First-principles data

Formula, Symmetry, Case, Method, Remark, Result
CsHf2N3, P63/mmc, -, r2SCAN+rVV10, -, ρ 9.75 g/cm³; E_coh 6.32 eV/atom
Li2ThSn, Fm-3m, -, DFT-PBE, -, ρ 7.30 g/cm³; ΔE vs. competing phases 171 meV per atom; E_coh 3.39 eV/atom; DOS at E_F 0.48 per eV per atom
Ir electrode on −2%-strained BaZrO3 with BO2 termination, -, -, our DFT code (LDA), -, dead-layer EOT 0.519 Å of SiO₂; work per unit area to separate the interface into two free surfaces 3.11 J/m^2
H2N–Si–Si(NH)–H surface dimer under +1.5% strain, -, -, "Quantum ESPRESSO (PBE, equivalent core)", -, N 1s XPS peak shift -0.21 eV; Si 2p core-level shift of the right atom 0.39 eV
"GaP doped to 10^17.7 cm⁻³ with beryllium, grown at 850 °C in 10^−1 bar of hydrogen with the anion chemical potential a fraction 0.45 of the way from the anion-poor to the anion-rich limit, and subsequently annealed at 550 °C", -, -, our DFT code (r2SCAN), an upper limit, log10 of the compensating charge density in cm⁻³ 12
sodium bismuthate, R3c, "neutral oxygen vacancy (V_O), oxygen chemical potential at its upper limit", DFT-r2SCAN, -, formation enthalpy 1.10 eV
(1 0 7)-oriented BaZnBiSb surface, I4/mmm, -, r2SCAN+rVV10, -, surface energy σ 0.66 J/m^2
RbLiS, P4/nmm, phosphorus atom occupying a sulfur lattice site (P_S), "r2SCAN+rVV10, against HSE06's band edges", -, "donor level below the CBM 3.21 eV; dopant acceptor ionisation energy (E_a − E_v) 1.91 eV; deepest defect energy level (above the VBM or below the CBM, whichever is closer) 1.91 eV"